Simulation summary

- Hf2Ti4C3N3 in P1, neutral C vacancy (site 3 of 3), 24-atom cell, from the pure elements: DFT (r2SCAN) defect formation enthalpy ΔHf 1.54 eV
- ZrSe2, substitutional P impurity at the Se site in a sheet, 12.5% P: DFT (r2SCAN) vacuum work function 6.19 eV
- Cu2ZnPbS4 in I-4, No. 82: DFT (PBE) unit cell dimension a 5.545 angstrom, c 11.09 angstrom, ρ 5.141 g/cc, mean distance to the closest neighbouring atom 2.357 angstrom, separation of the closest pair of atoms 2.304 angstrom
- Ir2SbAsS2 in P2_1, No. 4, (001)-oriented surface, 11.8 Å film: DFT (PBEsol) surface formation energy 1.39 J/m^2
- LiTiO2, (001) slab, about 8 Å thick, with In for the outermost Ti: HSEsol (remark: doubtful: this k-mesh is coarse for a metal) vacuum work function 3.75 eV
- Be2Mg2ZnO5 in Imm2, No. 44: MACE-MPA-0+D3(BJ) (machine-learned potential) bulk modulus B 138 GPa
- SiGe in Pmma, No. 51, (100)-oriented surface, 9.9 Å film, hydrogen-capped: PET-OMAD-S (machine-learned potential) E_surf with the bulk solid and H2 molecules as reference states 0.221 J/m^2
- ScAlN2 in P3m1, No. 156, neutral interstitial Cu, 36-atom cell: DFT (r2SCAN) theoretical largest gap near EF 2.186 eV, theoretical energy gap between occupied and unoccupied states 0.466 eV
- Co3Ni2Si10 in C2/m, No. 12, (100)-oriented surface, 11.0 Å film: DFT (r2SCAN) (remark: doubtful: it includes the strain energy of another functional's geometry) surface formation energy 1.96 J/m^2
- η2-AlCu in C2/m: DFT (PBEsol) average DOS within approximately ±0.2 eV of the Fermi level 0.202 states/eV per atom
- VS2 in R-3m, No. 166, ultrathin sheet, 3 layers: PBE+D3(BJ) cleavage energy Ecl 0.59 J/m^2
- PtCuAl3 in P3m1, No. 156: DFT (LDA) (remark: doubtful: it includes the strain energy of another functional's geometry) E_f -0.57 eV atom⁻¹
- GaBP2 in R3m, neutral Ga-on-P antisite (next to 3 B and 1 Ga), under +1.6% of biaxial strain in the (0001) plane ({111} on the underlying cubic axes), 28-atom cell: DFT (LDA) theoretical energy gap between occupied and unoccupied states 0.000 eV
- BaIn2Al2 in Imm2, No. 44, substitutional Si impurity at the Al site (4-fold site), 10% Si: RPBE average DOS within approximately ±0.4 eV of the Fermi level 0.305 states/eV per atom
- β-SbO2 in C2/c, No. 15, (001)-oriented surface, 3.9 Å film: PBE+rVV10L vacuum work function 6.07 eV
- CoTe in P6_3/mmc, No. 194, substitutional Fe impurity at the Co site, 25% Fe: DFT (PBEsol) (remark: doubtful: the average over energy may be far from the value at the Fermi level itself, and can even change the other way) average DOS within approximately ±0.4 eV of the Fermi level 0.901 states/eV per atom
- ZrN in P6_3/mmc, No. 194: revPBE (remark: doubtful) average Fermi velocity 4.552 10⁵ m/s
- Si3C2Ge in Imm2, No. 44: DFT (PBE) (remark: doubtful: it includes the strain energy of another functional's geometry) E_f 0.13 eV atom⁻¹
- Li3GaAl2O6 in C2/m: SevenNet-0 (machine-learned potential) (remark: without LO-TO splitting) top zone-centre optical mode 654 1/cm
- Cd3ZnSe4 in Pmm2, No. 25: Stillinger-Weber (force field) Voigt–Reuss–Hill shear modulus 30.86 GPa, Young's modulus (Voigt–Reuss–Hill average) 78.37 GPa
- Ag3Cu3AlSn in Pm, No. 6, substitutional Pd impurity at the Cu site (site 1 of 3), 1 in 12: DFT (r2SCAN) ΔE_sub -0.96 eV
- La2BiO2 in I4/mmm, (100) surface, 6.1 Å film: DFT (PBE) (remark: doubtful) average DOS within approximately ±0.2 eV of the Fermi level 0.234 states/eV per atom
- ScGaAl2N4 in Pm, No. 6, neutral interstitial H, under +3% of biaxial strain in the (010) plane ({11-20} on the underlying hexagonal axes), 32-atom cell: HSE06+D3(BJ)-ATM theoretical largest gap near EF 2.788 eV, theoretical energy gap between occupied and unoccupied states 0.712 eV, total spin moment per cell 1 μ_B, largest single-site spin moment (m_max) 0.224 μ_B
- BiSbSeTe2 in P2/m, No. 10, ultrathin sheet, 1 layer: DFT (r2SCAN) theoretical band gap 0.93 eV
- SnSi3O8 in Pmmm, No. 47: DFT (PBEsol) theoretical band gap 3.04 eV
- Pb5SnO6 in Pm, sheet, 1 layer: DFT (LDA) theoretical minimum vertical band gap 2.298 eV
- Sn3CSi8 in Cm, No. 8: DFT (PBEsol) (remark: doubtful: the gap is so narrow that the bands may be inverted) harmonic mean of the directional hole effective masses 0.264 m_0
- WMoSi4, (100) film, about 8 Å thick ({001} on the underlying tetragonal axes), with Al for the outermost Si: DFT (PBE) average DOS within approximately ±0.2 eV of the Fermi level 0.770 states/eV per atom
- InTe in Fm-3m, (110) surface, 4.4 Å film: DFT (PBEsol) mean distance to the closest neighbouring atom 2.932 angstrom, film thickness t from the outermost nuclear positions 2.800 angstrom, separation of the closest pair of atoms 2.932 angstrom
- Pr2SnGe2 in P4/mbm, No. 127: DFT (r2SCAN) magnetization M 1.01 μ_B/atom
- HfSSe in P3m1, neutral S vacancy, 27-atom cell: PBE+D3(BJ) mean radial displacement of the defect's first coordination shell (positive outward) 0.315 angstrom, max. displacement of host atoms 0.316 angstrom
- ScInGa2O6 in Cm, No. 8: DFT (r2SCAN) theoretical band gap 2.89 eV